DFT results

According to DFT-PBEsol, Ga₆NiLi in P4/mmm has an atomic volume of 17 Å^3/atom.